DFT results

- unsupported 5-cation-layer Hf0.5Zr0.5O2 (-111) slab cleaved from the monoclinic P21/c phase, Hf and Zr on alternate atomic planes, top and bottom surfaces each with 2 × (2 F in place of one O) per 44 Å² cell: PBEsol on r2SCAN+rVV10 geometries (remark: not checked against measurements) γ_surf (mean of both faces, relative to the crystal and free HF and H2O at 0 K) -0.2 J/m^2, ΔE vs. bulk m-phase (P21/c) and free HF and H2O at 0 K -63.0 meV per cation, surface reaction energy for HF on the bare film, per O swapped for 2 F with H2O eliminated (negative if downhill) -1.861 eV, abs(E_vac(top face) − E_vac(bottom face)) 0.80 eV
- unsupported 6-cation-layer (010) slab cleaved from ferroelectric o-ZrO2 (Pca21), ε_biaxial = -1.5%, bare slab, polar axis ∥ [001]: PBEsol on r2SCAN+rVV10 geometries (remark: not checked against measurements) γ_surf (mean of both faces, relative to the equally strained crystal) 1.8 J/m^2, energy with respect to strain-free monoclinic bulk (P21/c) 546.8 meV per cation, bulk energy difference ΔE (equally strained parent crystal minus unstrained monoclinic P21/c) 64.1 meV per cation, abs(E_vac(top face) − E_vac(bottom face)) 0.00 eV
- a free-standing (100) film of 6 cation layers cut from rutile (P42/mnm) TiO2, 2×2 cell, with 3 HF taken up on each face per 54 Å² cell: PBEsol on r2SCAN+rVV10 geometries (remark: not checked against measurements) γ_surf (mean of both faces, relative to the crystal and free HF at 0 K) -0.3 J/m^2, average adsorption energy E_ads per HF molecule, referenced to the clean slab (negative if favourable) -1.277 eV
- freestanding (100)-oriented film of rocksalt ZnO (Fm-3m, 4 cation layers thick), clean surface: one-shot HSE06 on r2SCAN+rVV10 orbitals and geometries (remark: not checked against measurements) γ_surf (mean of both faces) 0.7 J/m^2, energy difference ΔE relative to the bulk P63mc wurtzite polymorph 443.6 meV per cation, energy of the crystal that it was cut from relative to the bulk wurtzite (P63mc) phase 256.7 meV per cation